First-principles data

Compound & Space group & Case & Method & Remark & Result \\
\hline
α-cristobalite SiO$_2$(101) surface with 4.9 single silanol groups/nm² & - & reaction O-H* + NbF5 → O-NbF4* + HF (first ligand exchange), 1.63 nm² surface cell & transition-state theory on rev-vdW-DF2//r2SCAN+rVV10 & r2SCAN+rVV10 missed its lab check on barriers; the products lie above the transition state & log10(r/s⁻¹) per free site from the gas at 1 Torr and 200 °C 4.2; log10(r/s⁻¹) per free site from the gas at 1 Torr and 300 °C 3.5; log10(r/s⁻¹) per free site from the gas at 1 Torr and 400 °C 3.0; log_10 k(100 °C) for barrier crossing by the adsorbed reactant (k in s⁻¹) 3.9; log_10 k(200 °C) for barrier crossing by the adsorbed reactant (k in s⁻¹) 5.6; log_10 k(300 °C) for barrier crossing by the adsorbed reactant (k in s⁻¹) 6.7 \\
amorphous InGaZnO4 (cooled at 270 K/ps) & - & O atom (neighbours Zn at 1.89 Å (which has 4 O), Zn at 1.94 Å (4 O), Zn at 2.12 Å (5 O), In at 2.14 Å (5 O)), defect-free, quenched sample 4 & LAK ΔSCF on r2SCAN geometries & not checked against measurements; a learned potential made the glass & XPS chemical shift ΔE$_b$ of the O 1s level relative to its mean in the defect-free film -0.41 eV \\
gas-phase dissociative ionization e⁻ + TeH(iPr) → Te(iPr)⁺ + H + 2 e⁻ & - & - & r2SCAN-D4//ωB97X-D3(BJ) & not checked against measurements & 0 K thermochemical threshold energy 10.69 eV \\
c-BN & - & $\mathrm{As_{N}}$, using elemental reference phases for the atomic chemical potentials & r2SCAN with HSE06 band edges & not converged with the cell's size; not checked against measurements & formation energy with the Fermi level at midgap 10.04 eV; stable charge state q at midgap E$_F$ 0.00 e \\
intermediate of the gas-phase ligand exchange MoHCp(CO)3 + AlH3 → MoH2(CO)3 + AlH2Cp & - & singlet spin state, old bonds retained alongside the new & ωB97X-D3(BJ) & - & entropy relative to the separated reactants at 298 K and 1 bar -147.5 J/(mol K); length of the additional Mo-Al bond between the two reactants 2.57 Å; MBO of the extra Mo–Al bond between the two reactants 0.51; length of the additional Mo-H bond between the two reactants 1.89 Å; MBO of the extra Mo–H bond between the two reactants 0.40; q$_{Hirshfeld}$ (first reactant fragment) 0.01 e \\
reaction MoHCp2* → MoH(Cp)* + (Cp)* on Mo/N-terminated β-Mo2N(001) & - & - & optB88-vdW//rev-vdW-DF2 & this method puts whole depositions too far uphill & ΔE of reaction with adsorbates at infinite separation -0.45 eV \\
NiYC$_2$ & Amm2 & r2SCAN-relaxed structure, a < b < c & HSE06 + Boltzmann transport with a constant relaxation time & the same calculation in r2SCAN missed its lab check on Hall coefficients for a constant mean free path; the lattice has imaginary phonons at 295 K in one or more functionals; a component's sign depends on the scattering that is assumed; so anisotropic that a polycrystal's value can lie far from the mean & low-field ordinary Hall constant at 295 K for a field applied along the a direction (positive if hole-like) 40.0 ×10⁻¹⁰ m³/C; ordinary R$_H$ at 295 K (H ∥ b, low-field limit, negative if electron-like) -1.05 ×10⁻¹⁰ m³/C; 295 K low-field ordinary Hall coefficient (B along c, electrons negative, holes positive) -0.056 ×10⁻¹⁰ m³/C; ordinary Hall effect (OHE) coefficient averaged over orientations at 295 K (weak field, negative for electrons) 13.0 ×10⁻¹⁰ m³/C \\
rock salt GaN with Sb on 4.17% of the cation sites & - & stress-free, one quasi-random Ga46Sb2N48 cell & r2SCAN meta-GGA & not checked against measurements; an electronic state is unsure & cell length a 4.260 Å \\
hydroxylated monoclinic ZrO2(-111), with 4.5 bridging OH per nm² & - & surface O atom (bonded to 3 Zr, and to Hf of the adsorbate; 0.6 Å below the adsorbate-free surface's top heavy atom) beside reacted Hf(NEtMe)4 (turned into C12H33HfN4 (with H from the slab, on O and Zr)), coverage 0.75 per nm² & r2SCAN on r2SCAN+rVV10 geometries & other products may be lower & Bader charge on O in the ground state -1.38 e; net Bader charge of the core-ionized oxygen atom, core-hole charge included -0.84 e \\
hydroxylated α-Al$_2$O$_3$(0001) surface with 15.3 bridging OH groups per nm² & - & Al atom (in AlHO; bonded to O, and to 3 O of the surface) of the adsorbed product of the step (O)2AlMe* + H2O → (O)2Al(OH)* + CH4 (earlier: AlMe3 monomer binds at O-H and loses Me as CH4, then the grafted group loses Me as CH4 to another O-H), adsorbed at a surface density of 0.73 × 10¹⁴ per cm² & r2SCAN on r2SCAN+rVV10 geometries & the product may have lower forms & Bader charge on Al in the ground state 2.47 e; net Bader charge of the core-ionized aluminum atom, core-hole charge included 2.95 e; Bader electrons gained by the adsorbate upon core-hole creation (overestimates the charge transfer) 0.38 \\
reaction AlH(hfac)* → Al(hfac)* + H* on Ir(111) & - & hfac: hexafluoroacetylacetonate & optB88-vdW//rev-vdW-DF2 & this method puts whole depositions too far uphill; a bond is so stretched that an adsorbate may be little more than its pieces & ΔE of reaction with adsorbates at infinite separation 0.06 eV \\
homoepitaxial Ru adatom at the A step of Ru(0001) (square microfacet, Al in every third edge site) & - & - & RPBE & the added element's arrangement is assumed & energy at the lower step edge relative to the terrace -0.994 eV \\
wurtzite AlN & - & $\mathrm{V_{Al}}$-$\mathrm{Y_{Al}}$ pair, net spin moment: 1 μB for charge -2, 0 μB for charge -3, metastable defect configuration for charge -3 & DD-r2SCAN + one-dimensional multiphonon theory with HSE06 coupling & from an extrapolated curve; other routes probably dominate; depends on where the coupling is taken; such values missed their lab check badly, and real capture can be far faster & hole capture cross section by direct multiphonon emission at 300 K for the defect in charge state -3 1.7e-22 cm² \\
wurtzite GaN & - & diffusion of the $\mathrm{P_{N}}$-$\mathrm{V_{N}}$ complex, path: the lowest for long-range travel, charge +1 & HSE06 hybrid DFT & not checked against measurements & migration barrier 4.53 eV \\
CF$_2$ adsorbed on Si(100)-(2×1) with one OH and one H per dimer, all OH on the same side of the row & - & non-dissociative adsorption, θ = 0.85 nm⁻² & r2SCAN+rVV10 & at best metastable, as a reacted form is lower in r2SCAN+rVV10 & closest nonbonded contact between adsorbate C and surface H 1.93 Å; largest change in carbon-fluorine bond length on adsorption -0.007 Å \\
pristine TiN(100) & - & MoF6 adsorbed on a full inhibitor layer of pyridine (bound by pyridine → C5H4N* + ½ H2; 4.5 per nm²), less one molecule per cell,, 1.78 nm² supercell, gas pressure 10 Pa & transition-state theory on rev-vdW-DF2//r2SCAN+rVV10 & not checked against measurements; it binds more strongly between the inhibitors; its electronic state is in doubt; the adsorbed precursor is ionized, so this holds only at about one per cell; with estimated vibrations & log10 of the equilibrium site occupancy (fraction of sites) by the intact molecule at 400 °C, neglecting reactions 0.0 \\